Computed values

When a (111)-oriented Al3Cu surface (Pm-3m) (6.7 Å thick) is calculated with DFT (LDA) (remark: doubtful: it includes the strain energy of another functional's geometry), the surface energy γ is 0.95 J/m^2.
We ran SevenNet-l3i5 (machine-learned potential) on a (11-20)-oriented ordered Cd0.5Zn0.5Se0.5Te0.5 surface (R3m) (8.8 Å thick) and found that its surface energy γ is 0.24 J/m^2.
We ran DFT-PBEsol on a (110)-oriented MoSi2-type Al2Fe surface (4.2 Å thick) (remark: doubtful) and found that its surface energy γ is 2.15 J/m^2.
We ran SevenNet-0 (machine-learned potential) on a (10-10)-oriented SeTi surface (P63/mmc) (11.6 Å thick) and found that its surface energy γ is 0.51 J/m^2.
We ran DFT-r2SCAN on a (0001)-oriented alpha-quartz O2Si surface (9.1 Å thick) (remark: doubtful: it includes the strain energy of another functional's geometry) and found that its surface energy γ is 2.57 J/m^2. As measured, O2Si (quartz, P3121) has a mean surface energy of 0.78 J/m² (powder).
When a (11-20)-oriented α-GaLiO2 surface (5.8 Å thick) is calculated with DFT-PBEsol, the surface energy γ is 1.58 J/m^2.
We ran EAM (force field) on the (311) surface of Cu (Fm-3m) (10.8 Å film) and found that its surface energy γ is 1.41 J/m^2. In experiments on Cu (Fm-3m), the mean surface energy is 1.73 J/m².
We ran SevenNet-0 (machine-learned potential) on a (100)-oriented ordered InTe0.5S0.5 surface (Pmn21) (4.2 Å thick) and found that its surface energy γ is 0.05 J/m^2.
We ran MACE-MPA-0 (machine-learned potential) on the (11-20) surface of CrCdSTe (P3m1) (3.8 Å film) and found that its surface energy γ is 0.10 J/m^2.
When the (110) surface of vacancy-ordered double perovskite Cs2PtBr6 (Fm-3m) (3.8 Å film) is calculated with DFT-r2SCAN, the surface energy γ is 0.14 J/m^2.
We ran PET-OMat-S (machine-learned potential) on the (110) surface of CoPt2Ni (Pmmm) (6.5 Å film) and found that its surface energy γ is 1.73 J/m^2.
We ran MACE-MPA-0 (machine-learned potential) on a (001)-oriented alpha-cristobalite-like CO2 surface (16.9 Å thick) and found that its surface energy γ is -0.42 J/m^2.
We ran DFT-PBE on a (110)-oriented alpha-ClCs surface (17.2 Å thick) and found that its surface energy γ is 0.18 J/m^2.
We ran DFT-PBEsol on a (010)-oriented CoNaO2 surface (Pmmn) (8.6 Å thick) and found that its surface energy γ is 0.02 J/m^2.
When the (100) surface of SrSbBr (Fdd2) (6.2 Å film) is calculated with rSCAN (remark: doubtful: it includes the strain energy of another functional's geometry), the surface energy γ is -0.36 J/m^2.
We ran PET-OMat-S (machine-learned potential) on a (100)-oriented BaS3Se surface (P21/m) (5.4 Å thick) and found that its surface energy γ is 0.19 J/m^2.